{"formula": "the reaction Ru(EtCp)(dmpd)* + H* → Ru(EtCp)* + Hdmpd* on Ru(10-15)", "case": "Hdmpd: 2,4-dimethyl-1,3-pentadiene, dmpd: 2,4-dimethylpentadienyl", "xc": "r2SCAN+rVV10//rev-vdW-DF2", "remark": "this method puts whole depositions too far uphill", "reaction energy (each species adsorbed separately) [eV]": -1.97}